When TiScMnO₄ [C2/c] is calculated with r2SCAN+U, the energy gain of the FM state over the most stable alternative spin configuration is -18 meV per magnetic atom. We ran r2SCAN+rVV10 on Po₂S [R3m] and found that its V/N is 31.6 A^3/atom.